Task: estimate the PET-OMAD-S (machine-learned potential) result for the tetragonal hafnium zirconium silicide HfZrSi2 (1 1 0) surface (space group P4/mmm, no. 123) (8.0 Å thick film).
Answer: surface energy 1.2 J/m2

Task: estimate the r2SCAN meta-GGA result for the trigonal strontium bismuth oxide SrBi2O6 (11-20) surface (space group P-31m, no. 162) (5.6 Å thick film).
Answer: surface energy 1.0 J/m2

Q: What does MACE-MPA-0 (machine-learned potential) give for the tetragonal Ti-Pd-Ni compound Ti2PdNi2 (1 0 0) surface (space group P4/mbm, no. 127) (13.5 Å thick film)?
A: The surface energy is 2.0 J/m2.

Task: estimate the r2SCAN meta-GGA result for the tetragonal Fe-Co-Ni compound Fe3Co2Ni3 (1 1 0) surface (space group P4mm, no. 99) (8.6 Å thick film).
Answer: surface energy 2.5 J/m2